CoIr8 (space group #139)
functional: r²SCAN
density of states within about 0.2 eV of the Fermi level: 0.961 states/eV per atom

Cu3La2Si (space group #194)
functional: vdW-DF3-opt1
remark: doubtful: it includes the strain energy of another functional's geometry
formation energy: -0.33 eV per atom